compound	symmetry	case	theory	remark	result
Ga$_2$In$_6$PAs$_7$	Pm, monoclinic	arsenic-site germanium (site 2 of 7), substituted fraction x = 1/14	DFT (PBEsol)	doubtful	net spin moment of the cell 0.482 μB; largest spin moment on one atom 0.060 μB
SiO$_2$	Ima2, orthorhombic	oxygen-site nitrogen (site 3 of 3), 12.5% N doping	DFT (PBEsol)	-	net spin moment of the cell 1 μB; largest spin moment on one atom 0.501 μB
CrCsS$_2$	R$\bar{3}$m, rhombohedral	sulfur-site antimony, substituted fraction x = 1/14	r2SCAN meta-GGA	doubtful	net spin moment of the cell 20 μB
Mo$_2$W$_2$Te$_5$SSe$_2$	Cm, monoclinic	tellurium-site antimony (site 4 of 5), substituted fraction x = 1/10	DFT (PBE)	doubtful	net spin moment of the cell 0.123 μB; largest spin moment on one atom 0.030 μB